DFT results

O segregant at the Al-terminated Ir(111)/α-Al2O3(0001) coincidence interface (most stable site, solute coverage 1 atom per 0.77 nm², 3:1 coincidence cell, 30° rotation, Al2O3 strained -1.1% and -1.1%) was studied in r2SCAN (remark: an idealized interface, with no sites tried inside the Al2O3), where its distance from the O solute to the nearest Al atom equals 1.94 angstrom, its distance from the O solute to the nearest Ir atom equals 1.98 angstrom, its minimum O-O distance from the solute equals 2.47 angstrom, its Bader charge of the oxygen solute equals -1.06 e and its Voronoi atomic volume of segregated O equals 10.2 Å^3.